DFT results

According to r2SCAN+rVV10//rev-vdW-DF2, SiF2I2 on Co/Si-terminated CoSi(100) (remark: the same calculation in rev-vdW-DF2 missed its lab check on binding energies; the slab's lower magnetic state isn't used) has a harmonic ΔG_ads at 200 °C, 10 Pa of -0.07 eV, a harmonic ΔG_ads at 300 °C, 10 Pa of 0.19 eV and a harmonic ΔG_ads at 400 °C, 10 Pa of 0.45 eV.

According to transition-state theory on optB88-vdW//r2SCAN+rVV10, the reaction O-H* + Ru(EtCp)(dmpd) → O-Ru(dmpd)* + EtCpH (Ru(EtCp)(dmpd) = (2,4-dimethylpentadienyl)(ethylcyclopentadienyl)ruthenium) on amorphous HfO2 with 6.7 OH per nm² (1.19 nm² cell, gas at 10 Pa) (remark: r2SCAN+rVV10 missed its lab check on sticking probabilities; crowded by its periodic images; one patch of a glass that a learned potential made; with estimated vibrations) has a log10(r_net / s⁻¹) per site at 150 °C, competing reactions neglected of -10.5, a log10(r_net / s⁻¹) per site at 250 °C, competing reactions neglected of -6.9, a log10(r_net / s⁻¹) per site at 350 °C, competing reactions neglected of -6.1 and a log10(r_net / s⁻¹) per site at 450 °C, competing reactions neglected of -5.5.

At the ωB97X-D3(BJ) level, gaseous Co(NO) (name: nitrosylcobalt) (remark: a ground state's spin is unsure; lacks the spin-orbit correction) shows a Hirshfeld charge on Co of 0.26 e and a Hirshfeld charge on the nitrosyl ligand of -0.26 e.

At the ωB97M-V//ωB97X-D3(BJ) level, gaseous Ge(SMe)3 (name: tris(methanethiolato)germanium) (remark: not checked against measurements) shows an electron affinity E(optimized neutral) − E(optimized anion) of 2.68 eV.

At the r2SCAN+rVV10 level, the etch step (*O)3Si(OCH3) + HCl(g) → (*O)2SiCl(OCH3) + *OH (HCl breaking the Si-O back bond) on α-cristobalite SiO2(101) with 4.9 single silanols per nm² (1.63 nm² cell) shows a Si-Cl distance at the transition state (a bond that the reaction forms) of 2.39 Å, a O-H distance at the transition state (a bond that the reaction forms) of 0.98 Å, a scissile Cl–H bond length in the transition structure of 2.13 Å and a scissile Si–O bond length in the transition structure of 1.88 Å.

At the rev-vdW-DF2 level, SiI2N(C(CH3)(NCH3))(CH3) adsorbed on Si-terminated MnP-type RhSi(011) (axes b < a < c) (remark: this method missed its lab check; some starts fell apart, so it may be short-lived) shows a formation energy, gas references CH4, NH3, SiH4, HI and H2 of -0.28 eV.

At the DFT (LDA) level, GaN (wurtzite), B content 8.33% of cation sites ((0001) film under -3% biaxial strain, one quasirandom Ga44B4N48 supercell, lowest of the unconstrained polarization-reversal paths found, 48 f.u. reversed) (remark: not checked against measurements) shows an energy barrier for polarization reversal of 134.3 meV per formula unit.

At the DFT (PBEsol) level, an isolated Ru atom on W(110) with a (2×1) O superstructure (1/2 ML, triply coordinated hollow sites) (surface reaction allowed) (remark: the same calculation in r2SCAN+rVV10 missed its lab check; it reacts with the surface, and a lower structure may well be missing) shows an E_bind vs. free atom (> 0 if bound) of 6.02 eV.

According to PBEsol on r2SCAN+rVV10 geometries, a free-standing (-111) slab of monoclinic (P21/c) Hf0.5Zr0.5O2 with 6 cation layers (Hf and Zr in alternate planes, bare, doped with 2 La for Hf and 1 O vacancy per 44 Å² cell, dopants in the second cation layer) (remark: the same calculation in r2SCAN+rVV10 missed its lab check; includes a move of the O vacancy to the surface) has an E_seg(La) relative to mid-slab sites (negative if the segregated site is preferred) of -0.365 eV per La.

According to RPBE//r2SCAN+rVV10, the removal of one surface atom as SiCl4(g) on Cl/Si(100), coverage 10.2 Cl nm⁻², adsorbed on the clean p(2×2) buckled-dimer reconstruction (surface area of 1.18 nm² per cell) (remark: not checked against measurements; a rebuilt layer, which a real surface needn't reach; an upper bound) has an energy required for removal at the least strongly held site found, any ligands being taken from the surface of -0.39 eV.

At the detailed balance with unit sticking on r2SCAN+rVV10//rev-vdW-DF2 level, CO2 adsorbed on Si-terminated ZrSi2(021) (axes c < a < b) (remark: the same calculation in rev-vdW-DF2 missed its lab check on binding energies) shows a log10 of the desorption rate constant in s⁻¹ at 200 °C of 8.3, a log10 of the desorption rate constant in s⁻¹ at 300 °C of 9.8 and a log10 of the desorption rate constant in s⁻¹ at 400 °C of 10.7.

At the PBEsol on r2SCAN geometries level, interstitial Sb in amorphous Si2N2O (cell average, taking the minimum-energy configuration from each cell) (remark: not checked against measurements; a learned potential made the glass; the guest binds to a flaw of the glass in some cells; this method may prefer other sites; inside a band) shows a (3+/2+) CTL above the VBM of -0.17 eV.

At the DFT (PBEsol) level, AlN (wurtzite), Gd content 8.33% of cation sites ((0001)-oriented film at -2% biaxial strain, single Al44Gd4N48 special quasirandom structure) (remark: the same calculation in r2SCAN+rVV10 missed its lab check) shows an ordinary component of the high-frequency dielectric tensor, E ⊥ c of 4.90 and an electronic contribution-only relative permittivity ε∞,33, 3 ∥ c of 5.12.

At the DD-RSH-CAM level, interstitial chlorine in tetragonal PbTiO3 [No. 99] (remark: a lower state may be missing; the guest may have taken a host atom's site; this method missed its lab check) shows a (+/−) CTL above the VBM of 1.50 eV and a (+/−) CTL below the CBM of 2.38 eV.

According to harmonic transition-state theory on r2SCAN+rVV10//rev-vdW-DF2, the surface reaction AlH(CH3)Cl_ads → AlHCl_ads + CH3_ads on RuAl(100), Al termination (remark: the same calculation in rev-vdW-DF2 missed its lab check on barriers) has a log10 k_fwd (s⁻¹) at 200 °C of -3.5, a log10 k_fwd (s⁻¹) at 300 °C of -0.7, a log10 k_fwd (s⁻¹) at 400 °C of 1.4, a 300 °C reverse rate constant per site at unit coverages, log10(k/s⁻¹) of 6.2 and a log10 of the fraction of gas-phase collisions with the surface that lead to reaction at 300 °C of 0.0.

According to LAK on r2SCAN geometries, an In atom (bonded to 5 O; 2.72 Å from the defect) at interstitial H (charge -1; as H on metal; nearest metals Zn at 1.6 Å, Zn at 1.6 Å, In at 2.7 Å, Zn at 3.1 Å and Zn at 3.2 Å) in amorphous oxide with a metal composition of In:Ga:Zn = 1:3:6 (remark: such values missed their lab check, which had only other elements; a learned potential made the glass; usually not the lowest form at this charge; includes a lasting rearrangement of the glass) has a ¹¹⁵In quadrupole coupling C_Q (eQV_zz/h) of -362 MHz.

At the scalar-relativistic CCSD(T) level, an isolated system of one neutral bromine atom and one neutral strontium atom (lowest potential curve found, separated-atom asymptote set to zero) (remark: not checked against measurements) shows an interatomic potential at 2.4 Å of -2.913 eV.

At the LAK on r2SCAN geometries level, an O atom (bonded to 2 In and 1 Ga; to 3 In and 1 Ga without the defect; 2.97 Å from the defect) at interstitial H (charge -1; as a hydroxyl; nearest metals Ga at 2.4 Å, Zn at 2.5 Å, In at 2.5 Å, Zn at 3.0 Å and In at 3.0 Å) in low-density non-crystalline InGaZnO4 (mass density 4.75 g/cm³) (remark: such values missed their lab check; a learned potential made the glass; it may ionize in a larger cell; metals trap two of the electrons, and in HSE06 such forms are almost never as stable as charge +1; the sign means little, as η is near 1) shows a C_Q (e²qQ/h) of ¹⁷O of -4.72 MHz.

According to HSE06-D3(BJ)//r2SCAN+rVV10, the reaction Cl* + H* → HCl(g) (recombinative desorption) at neighbouring atoms of two dimers in one row (Si-Cl and Si-H) on otherwise clean Si(001)-2×1, with one Sb atom just under the site (2.36 nm² cell) (remark: not checked against measurements; its electronic state is in doubt) has a ΔE_rxn (separated products) of 2.88 eV, a ΔE_rxn (adsorbed products, before desorption) of 2.41 eV and a desorption energy of the gaseous product of 0.47 eV.

At the DFT (r2SCAN) level, hcp Ti (10-12)[1-210] symmetric tilt boundary (remark: this method missed its lab check) shows a GB energy of 0.379 J m⁻² and an excess volume divided by interface area, δV of -0.05 Å.

At the r2SCAN+rVV10 level, a free-standing (010) slab of monoclinic (P21/c) ZrO2 with 6 cation layers (adsorbate-free) (remark: this method missed its lab check) shows a deviation of the cation interplanar spacing d_1,2 from its bulk value (planes indexed from the surface, averaged over the two film surfaces) of -7.9 %, a deviation of the cation interplanar spacing d_2,3 from its bulk value (planes indexed from the surface, averaged over the two film surfaces) of 2.0 % and a deviation of the cation interplanar spacing d_3,4 from its bulk value (planes indexed from the surface, averaged over the two film surfaces) of -0.7 %.

At the r2SCAN ΔSCF on r2SCAN+rVV10 geometries level, a C atom (in C2H5O; bonded to 2 H, O and C) of reacted EtOH (split into C2H5O (on Si) and H (on N)) on clean (0001) surface of β-Si3N4 (adsorbed at a surface density of 0.67 × 10¹⁴ per cm²) (remark: not checked against measurements; the surface is metastable, as it has a lower form; other products may be lower) shows a core-level C 1s binding-energy shift (relative to C bonded to 2 H, O and C in gaseous EtOH) of -1.03 eV, an initial-state part of the C 1s shift (relative to C bonded to 2 H, O and C in gaseous EtOH) of 0.31 eV and a final-state (screening) part of the C 1s shift (relative to C bonded to 2 H, O and C in gaseous EtOH) of -1.34 eV.

At the r2SCAN+rVV10 level, the reaction NH2* + H2S → SH* + NH3 (surface group's replacement) on GaN(10-10) fully covered by NH2 on the top Ga sites and H on the top N sites, one per site (A = 0.99 nm² per surface cell) (remark: the saddle covers only a later part of the step) shows a ZPVE correction to the barrier height, referenced to the path's starting point of 0.02 eV and a ZPE correction to the transition state energy, referenced to the separated reactants of 0.17 eV.

At the B3LYP-D4/C-PCM level, the intermediate in the aqueous cleavage of the Ge-H bond of GeH(SiH3)(OH)-H (a cluster model of SiGe) by HF (3 further explicit waters, etchant at 1 mol/L, associative path; at this point: adduct) shows a Ge–H distance to the leaving group of 1.531 Å, a germanium–fluorine distance in the new bond of 1.902 Å and a bond angle between the newly attached and departing groups of 96 °.